Simulation summary

Task: estimate the r2SCAN result for CaCu₂Si (Pnma).
Answer: magnetization M 0.00 μ_B/atom

Q: What does r²SCAN+U+rVV10 give for CuMnVO4 (Cmcm)?
A: The magnetization M is 0.00 μ_B/atom.

Task: estimate the PBEsol result for orthorhombic iron disilicide.
Answer: magnetization M 0.00 μ_B/atom

Task: estimate the r²SCANh result for RaSr₇Nb₁₆O₃₂ (Cm).
Answer: magnetization M 0.00 μ_B/atom

Q: What does r²SCAN+rVV10 give for CaMg₈Zn₃Te₁₂ (P1)?
A: The magnetization M is 0.00 μ_B/atom.

Q: What does r2SCAN give for CaNiSb₂ (P4/nmm)?
A: The magnetization M is 0.00 μ_B/atom.

Q: What does r²SCAN+rVV10 give for GdBiTe₃ (R3m) (remark: the magnetic order is undecided)?
A: The magnetization M is 1.40 μ_B/atom.

Task: estimate the r²SCAN+rVV10 result for MgTiN₂ (R3̄m).
Answer: magnetization M 0.00 μ_B/atom